First-principles data

Sm at the Cd position in orthorhombic CdSbS2Cl (Pnma) was studied in r2SCAN with HSE06 band edges (remark: 4f levels left out), where its (+/0) charge transition level above the VBM equals 2.40 eV and its (+/0) charge transition level below the CBM equals 0.01 eV. Al on Zn's site in HgZnS2 (Pmn21) was studied in HSE, where its (+/0) charge transition level above the VBM equals 1.48 eV and its (+/0) charge transition level below the CBM equals 0.01 eV.